Simulation summary

r2SCAN+rVV10 run on amorphous HfO2 with 6.7 OH per nm², reaction MoO2Cl2 → MoO2Cl* + Cl*, 1.19 nm² cell (remark: one patch of a glass that a learned potential made; other bonds change too) finished: newly formed Mo-O bond length in the product = 1.77 Å, newly formed Cl-Hf bond length in the product = 2.55 Å
r2SCAN+rVV10 run on amorphous SiO2 with 4.1 OH per nm², reaction O-H* + Mo(NtBu)2(NMe2)2 → O-Mo(NtBu)2(NMe2)* + HNMe2 (Mo(NtBu)2(NMe2)2 = bis(tert-butylimido)bis(dimethylamido)molybdenum), 1.45 nm² cell (remark: one patch of a glass that a learned potential made; the slab has a lower form) finished: newly formed Mo-O bond length in the product = 1.96 Å
r2SCAN+rVV10 run on TiN(111) with θ(O) = 1 at the next N sites and θ(H) = 1/3 on top of the O, reaction O-H* + MoCp2H2 → O-MoH2(C5H5)* + CpH (MoCp2H2 = bis(cyclopentadienyl)dihydridomolybdenum), 0.93 nm² supercell finished: newly formed Mo-O bond length in the product = 2.35 Å
r2SCAN+rVV10 run on a-InGaZnO₄ slab with 6.9 surface OH per nm², reaction Mo(CO)6 → Mo(CO)5* + CO, 1.16 nm² supercell (remark: one patch of a glass that a learned potential made; the slab has a lower form) finished: newly formed Mo-O bond length in the product = 2.27 Å